- 4H-SiC (space group P63mc), S on C's site next to interstitial O, 4H polytype, charge +1, spin 1/2, on the quasi-cubic site of C, about C1 symmetry, nucleus: C with 4 Si at 1.86 to 1.90 Å, 2.73 Å from the atom with the most spin: r2SCAN on HSE06 geometries (remark: this charge is never the stable one) Voronoi spin population of the atom 0.057 electrons
- amorphous In-Ga oxide (In:Ga = 1:5), Ga atom (bonded to 5 O; 2.92 Å from the defect) at interstitial H (charge -1; as H on metal; nearest metals Ga at 1.6 Å, Ga at 2.3 Å, Ga at 2.4 Å, Ga at 2.9 Å and In at 3.2 Å): DFT-r2SCAN (remark: not checked against measurements; a learned potential made the glass; usually not the lowest form at this charge; without the cell's charged background, about 0.2 eV higher per unit of positive charge; with the core hole its sign may differ) initial-state Ga 1s binding energy relative to the average for gallium in the defect-free film -0.02 eV, Ga 1s binding energy shift without final-state effects, relative to the same atom in the absence of the defect 0.08 eV
- tantalum(IV) carbide (space group Fm-3m), isolated [111] wire in vacuum, 0.43 nm in diameter,, 10 atoms per unit cell, composition Ta5C5: PBEsol on rescaled r2SCAN geometries (remark: not checked against measurements; partly reconstructed from the ideal cut; run without spin, though it may be magnetic) energy per atom relative to the bulk crystal at 0 K 2.454 eV per atom, excess energy per unit nominal surface area at 0 K 3.82 J/m²
- OsAl (space group Pm-3m), neutral Os vacancy: DFT-r2SCAN (remark: not checked against measurements) defect formation energy with the Os chemical potential set to bulk Os 1.46 eV